crystal & symmetry & case & method & remark & result \\
\hline
monoclinic Y$_{7}$BeIn$_{8}$Te$_{16}$ & C2 & - & r2SCAN & - & atomic volume 33.2 Å3/atom \\
monoclinic Tb$_{2}$FeSi$_{2}$ & C2/m & - & r2SCAN+rVV10 & - & bulk modulus B$_{0}$ 95 GPa \\
tetragonal Tl$_{2}$CdGeSe$_{4}$ & I$\bar{4}$2m & - & the study of doping limits (r2SCAN+rVV10, against HSE06's band edges) & - & n-type Fermi-level pinning position below the conduction band edge 0.14 eV; E$_{F}$ − E$_{V}$ at the p-type doping limit -0.08 eV \\
rhombohedral Nb$_{8}$Al$_{16}$C$_{20}$F & R3m & treated as non-magnetic & r2SCAN & - & E$_{form}$ -0.34 eV atom⁻¹ \\
orthorhombic Hf$_{4}$CN & Imma & - & r2SCAN & - & atomic volume 15.9 Å3/atom \\
Ti2NbSi2 & P4/mbm & - & PBEsol & - & mean specific surface energy of the Wulff polyhedron 2.452 J/m^2; fractional area of the dominant set of symmetry-equivalent faces on the Wulff polyhedron 51 %; equilibrium crystal shape (ECS) flatness 1.06; elongation of the Wulff shape 1; equilibrium morphology sphericity 0.96; energy of formation for a particle 5 nanometres in size -0.533 eV atom⁻¹ \\
ilmenite-type TiSnO$_{3}$ & R$\bar{3}$ & - & r2SCAN+U+rVV10 & - & E$_{exf}$ per unit area 15.71 meV/Å^2 \\
Ruddlesden-Popper Eu$_{3}$Ti$_{2}$O$_{7}$ & - & - & r2SCAN & - & elongation of the Wulff shape 1; equilibrium crystal shape (ECS) flatness 1.13; fractional area of the dominant set of symmetry-equivalent faces on the Wulff polyhedron 36 %; mean specific surface energy of the Wulff polyhedron 1.10 J/m^2; energy of formation for a particle 5 nanometres in size -3.285 eV atom⁻¹; contribution of {001} to the surface area of the equilibrium crystal shape (ECS) 35.5 % \\
tetragonal Sc$_{5}$Bi$_{4}$Te(310) surface & I4/m & - & r2SCAN+rVV10 & - & surface energy 0.62 J/m^2 \\
tetragonal TiCd(001) surface & P4/nmm & - & learned potential, on a structure that it relaxed and DFT didn't & - & MLIP adsorption energy of H (MLIP-relaxed structure, no DFT relaxation) 0.27 eV; MLIP adsorption energy of OH at the MLIP-relaxed geometry, without DFT relaxation 0.02 eV; MLIP adsorption energy of H relative to that of OH (MLIP-relaxed structure, no DFT relaxation) 0.25 eV \\
Ca3PdCu & P21/m & (102) surface & r2SCAN & - & surface energy 0.66 J/m^2 \\
monoclinic IrS$_{4}$ & P2$_{1}$/m & - & G0W0@r2SCAN (with r2SCAN's spin-orbit coupling added) & - & minimum vertical band gap from one-shot GW with spin-orbit coupling 1.71 eV; smallest vertical gap minus band gap by single-shot GW including spin-orbit effects 0.16 eV \\
monoclinic K$_{3}$As$_{2}$Te$_{4}$ & P2$_{1}$/c & - & r2SCAN & - & bulk modulus B$_{0}$ 10 GPa \\
rhombohedral Sr$_{2}$N(01$\bar{1}$8) surface & R$\bar{3}$m & - & r2SCAN+rVV10 & - & vacuum work function 2.69 eV \\
orthorhombic SrY$_{15}$Si$_{16}$ & Cmm2 & dilute Sr impurity & r2SCAN & - & impurity solution enthalpy -0.26 eV; dissolution energy per dopant atom at saturation 0.64 eV; volume change per dopant atom 9.2 Å^3; E$_{b}$ (solute–vacancy) 0.19 eV \\
hexagonal MoPd$_{3}$Pt$_{3}$(0001) surface & P6$_{3}$/m & - & r2SCAN & on (0001), S next to Mo, H to Pt & r²SCAN barrier height ΔE‡ for dissociating adsorbed H$_{2}$S 0.08 eV \\
tetragonal BiIn$_{3}$Te$_{2}$(211) surface & I4/mmm & - & RPBE & - & vacuum work function 4.29 eV \\
monoclinic SrCaYRuO$_{6}$ & P2$_{1}$ & - & r2SCAN & - & atomic volume 13.2 Å3/atom \\
trigonal TiMoGaC(10$\bar{1}$0) surface & P$\bar{3}$m1 & - & the study of adsorption in BEEF-vdW (on RPBE's structures) & - & Bayesian error estimate σ for the adsorption energy of hydrogen (BEEF-vdW) 0.07 eV; BEEF-vdW ensemble spread in ΔE$_{ads}$(OH) 0.30 eV; standard deviation of E$_{ads}$(H) − E$_{ads}$(OH) over the BEEF-vdW ensemble 0.26 eV \\
orthorhombic Mg$_{2}$AsN$_{3}$ & Cmc2$_{1}$ & - & r2SCAN & - & ΔE for the lowest-energy site swap of two unlike atoms 3.71 eV \\
orthorhombic Cu$_{16}$Cd$_{7}$FeSn$_{8}$Te$_{16}$S$_{16}$ & Fmm2 & - & r2SCAN+rVV10 & - & E$_{form}$ -0.33 eV atom⁻¹ \\
cubic Laves phase LaIr$_{2}$ & - & - & r2SCAN & - & bulk modulus B$_{0}$ 187 GPa \\
cubic MgPt$_{6}$Cu(331) surface & Fm$\bar{3}$m & - & r2SCAN & - & surface energy 1.86 J/m^2 \\
cubic Ce$_{4}$Sb$_{3}$ & I$\bar{4}$3d & - & r2SCAN & - & modulus of rigidity 33 GPa; Young's modulus of elasticity 82 GPa \\